formula & symmetry & theory & remark & ΔE_mix vs. I-42d Hg2SSe and I-42d Zn2SSe [meV/atom] \\
\hline
ZnHgSSe & No. 9 & WC & doubtful: it includes the strain energy of another functional's geometry & 6.612 \\